Relaxed structures from a DFT study of Ir on Al's site at the 1/2⟨110⟩ 60° dislocation in Al (Fm-3m)

They can include metastable forms and reference structures, such as a clean host or a free molecule. Learned potentials proposed many of the starting structures, and made any amorphous part.

The defect in the dipole's cell (Al629Ir), relaxed in PBEsol with the first 426 atoms held:
630
Lattice="43.3893 0 -0.7098 1.2841 27.7781 0.7352 0 0 8.5178" pbc="T T T"
Al 42.283 10.453 -0.291
Al 39.009 12.646 -0.262
Al 24.313 5.518 -0.17
Al 40.767 8.048 -0.192
Al 37.442 10.248 -0.186
Al 34.174 12.468 -0.155
Al 36.067 0.99 -0.058
Al 32.639 3.179 -0.118
Al 37.671 3.33 -0.068
Al 29.294 5.449 -0.14
Al 34.268 5.519 -0.109
Al 39.254 5.678 -0.104
Al 26.018 7.792 -0.125
Al 30.944 7.769 -0.119
Al 21.109 7.94 -0.125
Al 35.867 7.873 -0.133
Al 27.684 10.086 -0.096
Al 32.569 10.109 -0.125
Al 22.811 10.21 -0.08
Al 41.154 1.187 -0.003
Al 42.734 3.523 -0.03
Al 2.209 8.272 0.344
Al 3.698 10.674 0.251
Al 0.896 5.864 0.652
Al 2.873 1.386 0.794
Al 4.491 3.717 0.83
Al 39.265 24.295 0.781
Al 44.328 24.488 0.819
Al 40.845 26.63 0.753
Al 41.233 19.77 0.943
Al 42.745 22.14 0.854
Al 8.019 1.49 0.991
Al 42.991 15.171 1.014
Al 39.718 17.365 1.043
Al 13.153 1.408 1.09
Al 9.747 3.768 1.118
Al 6.125 5.994 1.135
Al 41.42 12.756 1.096
Al 38.171 14.949 1.142
Al 14.944 3.61 1.175
Al 21.814 5.596 1.242
Al 43.195 8.152 1.166
Al 39.868 10.345 1.187
Al 36.594 12.546 1.214
Al 35.153 3.246 1.332
Al 26.805 5.466 1.262
Al 31.78 5.468 1.298
Al 36.758 5.592 1.316
Al 16.768 5.804 1.251
Al 41.759 5.77 1.322
Al 11.492 6.012 1.274
Al 28.48 7.762 1.299
Al 33.406 7.808 1.298
Al 23.559 7.853 1.292
Al 18.676 8.045 1.302
Al 38.322 7.954 1.264
Al 13.914 8.303 1.338
Al 25.244 10.131 1.331
Al 30.127 10.079 1.312
Al 35.008 10.167 1.269
Al 38.609 1.086 1.392
Al 40.196 3.424 1.367
Al 9.278 8.399 1.398
Al 20.391 10.314 1.353
Al 15.6 10.571 1.396
Al 17.28 12.84 1.433
Al 10.841 10.766 1.463
Al 12.485 13.056 1.479
Al 14.131 15.335 1.505
Al 9.285 15.421 1.545
Al 15.8 17.611 1.541
Al 2.543 26.828 1.519
Al 4.59 8.361 1.597
Al 6.091 10.733 1.584
Al 7.673 13.087 1.55
Al 4.438 15.35 1.617
Al 1.169 17.57 1.647
Al 6.042 17.709 1.586
Al 10.927 17.733 1.557
Al 2.744 19.945 1.594
Al 12.593 20.028 1.586
Al 7.667 20.05 1.58
Al 4.342 22.299 1.57
Al 14.298 22.302 1.631
Al 9.317 22.37 1.6
Al 5.97 24.639 1.578
Al 7.621 26.969 1.622
Al 2.851 12.971 1.67
Al 10.992 24.67 1.651
Al 12.698 26.944 1.728
Al 1.298 10.569 1.763
Al 1.9 3.621 2.147
Al 38.295 26.529 2.14
Al 0.314 1.288 2.159
Al 3.465 5.945 2.217
Al 41.802 24.394 2.223
Al 43.389 26.731 2.198
Al 5.437 1.463 2.298
Al 43.678 19.864 2.326
Al 40.24 22.048 2.268
Al 7.12 3.751 2.441
Al 43.83 12.869 2.449
Al 42.132 17.473 2.403
Al 38.805 19.665 2.425
Al 15.714 1.298 2.523
Al 10.59 1.477 2.476
Al 42.283 10.453 2.548
Al 40.58 15.061 2.495
Al 37.313 17.248 2.538
Al 17.508 3.488 2.596
Al 12.357 3.721 2.583
Al 40.767 8.048 2.648
Al 39.009 12.646 2.577
Al 35.76 14.847 2.631
Al 32.639 3.179 2.722
Al 29.294 5.449 2.7
Al 24.312 5.518 2.669
Al 34.268 5.519 2.73
Al 19.304 5.694 2.663
Al 39.254 5.678 2.736
Al 14.176 5.92 2.684
Al 8.78 6.023 2.666
Al 26.018 7.792 2.714
Al 30.943 7.769 2.72
Al 21.109 7.94 2.714
Al 35.867 7.873 2.706
Al 16.274 8.166 2.736
Al 27.684 10.086 2.743
Al 32.569 10.109 2.714
Al 37.442 10.248 2.653
Al 34.174 12.468 2.684
Al 36.067 0.99 2.781
Al 41.154 1.187 2.837
Al 37.671 3.33 2.771
Al 42.734 3.523 2.809
Al 11.592 8.408 2.785
Al 22.811 10.21 2.76
Al 17.988 10.436 2.791
Al 13.221 10.698 2.846
Al 6.946 8.365 2.88
Al 8.466 10.761 2.934
Al 14.886 12.964 2.875
Al 10.078 13.096 2.929
Al 16.541 15.235 2.907
Al 11.711 15.399 2.942
Al 5.264 13.044 3.023
Al 6.861 15.402 2.995
Al 3.602 17.651 3.031
Al 8.484 17.739 2.988
Al 13.367 17.689 2.969
Al 5.204 20.01 3.003
Al 15.051 19.967 3.008
Al 10.131 20.057 3.002
Al 1.852 22.226 2.984
Al 6.83 22.35 3.002
Al 11.806 22.353 3.037
Al 3.457 24.572 2.968
Al 8.481 24.676 3.034
Al 5.082 26.911 2.983
Al 3.698 10.674 3.091
Al 2.017 15.271 3.087
Al 13.506 24.626 3.097
Al 10.161 26.978 3.105
Al 2.209 8.272 3.184
Al 15.237 26.868 3.173
Al 0.896 5.864 3.491
Al 2.873 1.386 3.633
Al 39.265 24.295 3.62
Al 40.845 26.63 3.592
Al 4.491 3.717 3.669
Al 42.745 22.14 3.694
Al 44.328 24.488 3.658
Al 8.019 1.49 3.83
Al 41.233 19.77 3.782
Al 13.153 1.408 3.929
Al 41.42 12.756 3.935
Al 42.991 15.171 3.853
Al 39.718 17.365 3.882
Al 14.944 3.61 4.014
Al 9.747 3.768 3.958
Al 6.125 5.994 3.974
Al 43.195 8.152 4.005
Al 39.868 10.345 4.027
Al 38.171 14.949 3.981
Al 26.805 5.466 4.102
Al 31.78 5.468 4.137
Al 21.814 5.596 4.082
Al 16.768 5.804 4.09
Al 11.492 6.012 4.114
Al 28.48 7.762 4.138
Al 33.406 7.808 4.137
Al 23.559 7.853 4.131
Al 18.676 8.045 4.142
Al 38.322 7.954 4.104
Al 35.008 10.167 4.108
Al 36.594 12.546 4.053
Al 38.609 1.086 4.231
Al 35.153 3.246 4.171
Al 40.196 3.424 4.206
Al 36.758 5.592 4.155
Al 41.759 5.77 4.161
Al 13.914 8.303 4.177
Al 9.278 8.399 4.238
Al 25.244 10.131 4.17
Al 30.127 10.079 4.152
Al 20.391 10.314 4.192
Al 15.6 10.571 4.235
Al 10.841 10.766 4.302
Al 17.28 12.84 4.272
Al 12.485 13.056 4.318
Al 14.131 15.335 4.344
Al 4.59 8.361 4.436
Al 6.091 10.733 4.423
Al 7.673 13.087 4.389
Al 9.285 15.421 4.384
Al 15.8 17.611 4.38
Al 6.042 17.709 4.425
Al 10.927 17.733 4.397
Al 2.744 19.945 4.433
Al 12.593 20.028 4.425
Al 7.667 20.05 4.419
Al 4.342 22.299 4.409
Al 9.317 22.37 4.44
Al 5.97 24.639 4.417
Al 2.543 26.828 4.358
Al 2.851 12.971 4.509
Al 4.438 15.35 4.456
Al 1.169 17.57 4.487
Al 14.298 22.302 4.47
Al 10.992 24.67 4.49
Al 7.621 26.969 4.461
Al 1.298 10.569 4.602
Al 12.698 26.944 4.567
Al 0.314 1.288 4.998
Al 1.9 3.621 4.986
Al 38.295 26.529 4.98
Al 43.389 26.731 5.037
Al 5.437 1.463 5.137
Al 3.465 5.945 5.056
Al 40.24 22.048 5.107
Al 41.802 24.394 5.062
Al 42.132 17.473 5.243
Al 43.678 19.864 5.165
Al 10.59 1.477 5.316
Al 7.12 3.751 5.281
Al 43.83 12.869 5.289
Al 40.58 15.061 5.334
Al 38.805 19.665 5.265
Al 15.714 1.298 5.362
Al 17.508 3.488 5.436
Al 12.357 3.721 5.422
Al 42.283 10.453 5.387
Al 39.009 12.646 5.417
Al 37.313 17.248 5.377
Al 29.294 5.449 5.539
Al 24.312 5.518 5.508
Al 19.304 5.694 5.502
Al 14.176 5.92 5.523
Al 8.78 6.023 5.506
Al 35.867 7.873 5.545
Al 40.767 8.048 5.487
Al 37.442 10.248 5.493
Al 34.174 12.468 5.523
Al 35.76 14.847 5.471
Al 36.067 0.99 5.62
Al 32.639 3.179 5.561
Al 37.671 3.33 5.61
Al 42.734 3.523 5.648
Al 34.268 5.519 5.57
Al 39.254 5.678 5.575
Al 26.018 7.792 5.553
Al 30.944 7.769 5.56
Al 21.109 7.94 5.553
Al 16.274 8.166 5.576
Al 11.592 8.408 5.624
Al 27.684 10.086 5.582
Al 32.569 10.109 5.554
Al 22.811 10.21 5.599
Al 17.988 10.436 5.63
Al 41.154 1.187 5.676
Al 6.946 8.365 5.72
Al 13.221 10.698 5.685
Al 14.886 12.964 5.714
Al 16.541 15.235 5.746
Al 8.466 10.761 5.773
Al 10.078 13.096 5.768
Al 6.861 15.402 5.835
Al 11.711 15.399 5.781
Al 8.484 17.739 5.827
Al 13.367 17.689 5.809
Al 5.204 20.01 5.842
Al 15.051 19.967 5.847
Al 10.131 20.057 5.841
Al 1.852 22.226 5.823
Al 6.83 22.35 5.841
Al 3.457 24.572 5.807
Al 5.082 26.911 5.823
Al 3.698 10.674 5.93
Al 5.264 13.044 5.863
Al 2.017 15.271 5.926
Al 3.602 17.651 5.871
Al 11.806 22.353 5.877
Al 13.506 24.626 5.936
Al 8.481 24.676 5.873
Al 10.161 26.978 5.945
Al 2.209 8.272 6.023
Al 15.237 26.868 6.012
Al 0.896 5.864 6.33
Al 40.845 26.63 6.432
Al 2.873 1.386 6.472
Al 4.491 3.717 6.508
Al 42.745 22.14 6.533
Al 39.265 24.295 6.459
Al 44.328 24.488 6.497
Al 41.233 19.77 6.622
Al 8.019 1.49 6.669
Al 42.991 15.171 6.692
Al 39.718 17.365 6.722
Al 13.153 1.408 6.769
Al 9.747 3.768 6.797
Al 6.125 5.994 6.814
Al 43.195 8.152 6.845
Al 41.42 12.756 6.775
Al 38.171 14.949 6.82
Al 14.944 3.61 6.853
Al 26.805 5.466 6.941
Al 21.814 5.596 6.921
Al 16.768 5.804 6.929
Al 38.322 7.954 6.943
Al 35.008 10.167 6.948
Al 39.868 10.345 6.866
Al 36.594 12.546 6.893
Al 35.153 3.246 7.01
Al 40.196 3.424 7.046
Al 31.78 5.468 6.976
Al 36.758 5.592 6.995
Al 41.759 5.77 7
Al 11.493 6.012 6.953
Al 28.48 7.762 6.977
Al 33.406 7.808 6.976
Al 23.559 7.853 6.971
Al 18.676 8.045 6.981
Al 13.914 8.303 7.016
Al 25.244 10.131 7.01
Al 30.127 10.079 6.991
Al 20.391 10.314 7.032
Al 38.609 1.086 7.071
Al 9.278 8.399 7.077
Al 15.6 10.571 7.074
Al 10.841 10.766 7.142
Al 17.28 12.84 7.112
Al 7.673 13.087 7.228
Al 12.485 13.056 7.157
Al 14.131 15.335 7.183
Al 9.285 15.421 7.223
Al 15.8 17.611 7.219
Al 10.927 17.733 7.236
Al 4.342 22.299 7.248
Al 2.543 26.828 7.197
Al 4.59 8.361 7.275
Al 6.091 10.733 7.262
Al 2.851 12.971 7.348
Al 4.438 15.35 7.295
Al 1.169 17.57 7.326
Al 6.042 17.709 7.265
Al 2.744 19.945 7.273
Al 12.593 20.028 7.264
Al 7.667 20.05 7.258
Al 14.298 22.302 7.31
Al 9.317 22.37 7.279
Al 5.97 24.639 7.256
Al 10.992 24.67 7.33
Al 7.621 26.969 7.301
Al 1.298 10.569 7.442
Al 12.698 26.944 7.406
Al 0.314 1.288 7.838
Al 1.9 3.621 7.826
Al 38.295 26.529 7.819
Al 3.465 5.945 7.895
Al 40.24 22.048 7.947
Al 41.802 24.394 7.901
Al 43.389 26.731 7.876
Al 5.437 1.463 7.977
Al 43.678 19.864 8.005
Al 7.12 3.751 8.12
Al 43.83 12.869 8.128
Al 42.132 17.473 8.082
Al 38.805 19.665 8.104
Al 15.714 1.298 8.202
Al 10.59 1.477 8.155
Al 40.58 15.061 8.174
Al 37.313 17.248 8.217
Al 17.508 3.488 8.275
Al 12.357 3.721 8.262
Al 19.304 5.694 8.341
Al 8.78 6.023 8.345
Al 35.76 14.847 8.31
Al 14.176 5.92 8.362
Al 16.274 8.166 8.415
Al 11.592 8.408 8.464
Al 17.988 10.436 8.47
Al 13.221 10.698 8.524
Al 6.946 8.365 8.559
Al 8.466 10.761 8.613
Al 14.886 12.964 8.553
Al 10.078 13.096 8.607
Al 16.541 15.235 8.586
Al 11.711 15.399 8.621
Al 13.367 17.689 8.648
Al 3.457 24.572 8.647
Al 5.264 13.044 8.702
Al 6.861 15.402 8.674
Al 3.602 17.651 8.71
Al 8.484 17.739 8.667
Al 5.204 20.01 8.681
Al 15.051 19.967 8.687
Al 10.131 20.057 8.68
Al 1.852 22.226 8.663
Al 6.83 22.35 8.681
Al 11.806 22.353 8.716
Al 8.481 24.676 8.713
Al 5.082 26.911 8.662
Al 2.017 15.271 8.766
Al 13.506 24.626 8.776
Al 10.161 26.978 8.784
Al 15.237 26.868 8.852
Al 25.913 0.808 -0.265
Al 20.824 1.065 -0.308
Al 30.958 0.821 -0.152
Al 27.612 3.134 -0.185
Al 22.592 3.268 -0.233
Al 29.32 12.404 -0.083
Al 30.931 14.731 -0.089
Al 24.486 12.494 -0.043
Al 26.131 14.803 -0.016
Al 29.391 19.403 0.057
Al 24.711 19.583 0.135
Ir 26.399 21.805 0.19
Al 28.482 23.547 0.28
Al 23.514 24.257 0.289
Al 32.628 21.81 0.401
Al 25.41 26.383 0.361
Al 30.532 26.241 0.495
Al 34.182 24.12 0.648
Al 35.751 26.446 0.672
Al 37.726 21.954 0.818
Al 23.377 0.94 1.125
Al 18.268 1.185 1.109
Al 36.407 19.546 1.107
Al 28.426 0.797 1.199
Al 25.114 3.176 1.203
Al 20.056 3.376 1.179
Al 34.918 17.137 1.207
Al 33.529 0.916 1.32
Al 30.118 3.128 1.268
Al 31.747 12.415 1.306
Al 33.346 14.766 1.276
Al 26.898 12.43 1.357
Al 22.079 12.596 1.393
Al 28.524 14.744 1.372
Al 23.742 14.879 1.43
Al 30.15 17.05 1.365
Al 31.704 19.408 1.398
Al 18.945 15.116 1.469
Al 25.41 17.205 1.456
Al 20.622 17.392 1.514
Al 27.043 19.555 1.474
Al 22.351 19.675 1.569
Al 17.497 19.876 1.585
Al 30.074 21.772 1.63
Al 24.287 21.895 1.646
Al 19.28 22.125 1.64
Al 26.069 24.051 1.669
Al 21.044 24.352 1.717
Al 16.018 24.549 1.695
Al 27.977 26.21 1.786
Al 22.859 26.538 1.79
Al 17.774 26.766 1.768
Al 31.61 24.079 1.916
Al 33.199 26.375 2.022
Al 35.179 21.87 2.116
Al 36.723 24.201 2.163
Al 20.826 1.065 2.535
Al 25.915 0.83 2.569
Al 22.594 3.268 2.606
Al 30.983 0.846 2.691
Al 27.616 3.131 2.652
Al 32.526 17.069 2.715
Al 34.034 19.445 2.686
Al 29.319 12.408 2.757
Al 24.484 12.496 2.798
Al 19.676 12.71 2.83
Al 30.931 14.731 2.753
Al 26.131 14.792 2.819
Al 27.767 17.121 2.834
Al 27.253 21.882 2.78
Al 21.34 14.987 2.869
Al 23.015 17.259 2.912
Al 29.322 19.457 2.888
Al 18.218 17.502 2.95
Al 24.691 19.5 2.984
Al 19.923 19.772 2.997
Al 21.779 22.026 3.07
Al 16.784 22.223 3.057
Al 28.958 24.022 3.118
Al 23.64 24.189 3.134
Al 18.535 24.451 3.126
Al 25.444 26.38 3.218
Al 20.319 26.657 3.194
Al 32.554 21.813 3.252
Al 30.606 26.304 3.324
Al 34.151 24.108 3.494
Al 35.743 26.44 3.512
Al 37.726 21.953 3.657
Al 18.269 1.185 3.947
Al 36.41 19.544 3.946
Al 28.439 0.807 4.042
Al 23.382 0.94 3.965
Al 25.117 3.171 4.046
Al 20.053 3.378 4.016
Al 34.917 17.137 4.044
Al 30.122 3.137 4.111
Al 31.746 12.416 4.145
Al 33.347 14.767 4.114
Al 33.527 0.91 4.162
Al 26.9 12.434 4.199
Al 22.076 12.59 4.232
Al 28.524 14.753 4.211
Al 30.14 17.068 4.198
Al 31.663 19.428 4.238
Al 23.74 14.879 4.268
Al 18.943 15.112 4.308
Al 25.412 17.161 4.306
Al 20.627 17.39 4.356
Al 27.012 19.641 4.376
Al 22.326 19.663 4.41
Al 17.498 19.878 4.427
Al 24.527 21.882 4.45
Al 29.867 21.781 4.475
Al 19.272 22.127 4.479
Al 26.336 24.018 4.52
Al 21.072 24.348 4.544
Al 16.017 24.55 4.534
Al 22.887 26.526 4.617
Al 17.774 26.766 4.606
Al 28.027 26.283 4.65
Al 31.535 24.046 4.756
Al 33.18 26.357 4.863
Al 35.182 21.87 4.951
Al 36.722 24.202 5.002
Al 25.925 0.815 5.427
Al 20.827 1.068 5.365
Al 22.594 3.269 5.446
Al 30.981 0.841 5.529
Al 27.617 3.131 5.494
Al 32.521 17.07 5.549
Al 34.03 19.445 5.515
Al 29.318 12.407 5.596
Al 24.485 12.494 5.635
Al 30.931 14.733 5.588
Al 19.676 12.71 5.67
Al 26.133 14.787 5.665
Al 21.339 14.986 5.709
Al 27.767 17.121 5.67
Al 23.014 17.256 5.758
Al 18.218 17.503 5.788
Al 29.321 19.442 5.75
Al 24.685 19.502 5.8
Al 19.925 19.774 5.843
Al 21.779 22.025 5.875
Al 16.784 22.223 5.899
Al 23.637 24.203 5.942
Al 28.946 24.018 6.012
Al 18.537 24.45 5.958
Al 25.455 26.385 6.037
Al 20.315 26.66 6.028
Al 32.558 21.809 6.071
Al 27.198 21.908 6.104
Al 30.594 26.296 6.178
Al 34.133 24.104 6.334
Al 35.735 26.436 6.353
Al 37.731 21.951 6.496
Al 23.381 0.939 6.801
Al 18.267 1.187 6.786
Al 36.408 19.543 6.781
Al 28.43 0.796 6.883
Al 25.115 3.174 6.885
Al 20.057 3.375 6.857
Al 34.917 17.135 6.882
Al 33.521 0.91 7.002
Al 30.118 3.128 6.951
Al 26.899 12.429 7.039
Al 31.747 12.415 6.984
Al 33.345 14.766 6.953
Al 30.144 17.055 7.04
Al 22.078 12.595 7.072
Al 28.525 14.746 7.05
Al 23.741 14.875 7.108
Al 18.945 15.116 7.149
Al 31.698 19.401 7.064
Al 25.412 17.192 7.151
Al 20.623 17.391 7.194
Al 27.033 19.554 7.261
Al 22.349 19.675 7.252
Al 17.497 19.877 7.268
Al 30.013 21.744 7.315
Al 24.285 21.904 7.261
Al 19.279 22.124 7.318
Al 26.085 24.067 7.398
Al 21.044 24.353 7.375
Al 16.018 24.55 7.373
Al 22.854 26.546 7.445
Al 17.774 26.766 7.445
Al 28.011 26.178 7.527
Al 31.533 24.05 7.619
Al 33.176 26.358 7.704
Al 35.196 21.866 7.785
Al 36.725 24.202 7.835
Al 32.531 17.06 8.392
Al 34.042 19.434 8.354
Al 19.676 12.711 8.51
Al 21.342 14.993 8.549
Al 27.77 17.117 8.516
Al 23.016 17.265 8.591
Al 18.219 17.508 8.628
Al 19.946 19.782 8.68
Al 21.8 22.038 8.732
Al 16.782 22.224 8.738
Al 18.537 24.451 8.802
Al 20.305 26.664 8.871
